Calculated properties

## low-density amorphous InGaZnO4 (5.24 g/cm³), O atom (bonded to 2 In, 1 Ga and 1 Zn at 1.87 to 2.56 Å), defect-free, quenched sample 5
LAK on r2SCAN geometries results
remark: such values missed their lab check; a learned potential made the glass
nuclear quadrupole coupling constant C_Q of ¹⁷O: 2.66 MHz

## amorphous oxide with a metal composition of In:Ga:Zn = 4:1:1, O atom (bonded to 1 Ga and 3 Zn; 2.95 Å from the defect) at an O vacancy (charge 0; the missing O was bonded to 1 In, 1 Ga and 2 Zn; nearest metals Ga at 1.6 Å, In at 1.7 Å, Zn at 2.4 Å, Zn at 2.5 Å and Zn at 3.5 Å)
LAK on r2SCAN geometries results
remark: such values missed their lab check; a learned potential made the glass; the sign means little, as η is near 1
nuclear quadrupole coupling constant C_Q of ¹⁷O: 1.59 MHz